First-principles data

When NaCuClI (P4/mmm, no. 123) is calculated with PET-MAD-S 1.6 (machine-learned potential), the min. optical phonon freq. at Γ (imag. as negative) is -107.7 cm⁻¹.
When Sn₄GeSeTe₄ (R3m, no. 160) (+1.2% biaxial strain in the (0001) plane) is calculated with PET-OMAD-S (machine-learned potential), the V/N is 29.2 Å^3/atom.
When PdCoOSe (R3m, no. 160) is calculated with DFT-PBEsol, the density of states N(E) averaged over approximately EF ± 0.2 eV is 0.715 states/eV per atom, the mean carrier speed at the Fermi energy is 2.005 10⁵ m/s, the Hill-averaged shear modulus GH is 34.57 GPa, the Young's modulus (Voigt–Reuss–Hill average) is 95.97 GPa, the c11 is 155.8 GPa and the c12 is 101.3 GPa.
When beta-quartz germania is calculated with DFT-PBEsol, the total energy with respect to the Fd-3m structure is -65.20 meV per atom.
When Fe2CoPt2Ir3 (Pmm2) (-1% biaxial strain in the (010) plane) is calculated with CHGNet 0.3.0 (machine-learned potential), the strain-induced change in total energy is 1.297 meV per atom and the avg. in-plane stress (+ = tension) is -1.529 GPa.
When Ge₂SiC (P-6m2, no. 187) (at 0.5 GPa) is calculated with rev-vdW-DF2, the min. optical phonon freq. at Γ (imag. as negative) is -201.6 cm⁻¹.
When LaSH (P4/nmm, no. 129) is calculated with r2SCAN+rVV10, the direction-averaged hole mass mh (harmonic mean) is 0.504 m0, the Hill-averaged shear modulus GH is 44.32 GPa, the Young's modulus (Voigt–Reuss–Hill average) is 113.2 GPa, the c11 is 158.8 GPa and the c12 is 68.05 GPa.
When Sc₂InGaO₆ (R3, no. 146) (+1.2% uniaxial strain along [11-20]) is calculated with DFT-PBEsol, the V/N is 11.4 Å^3/atom.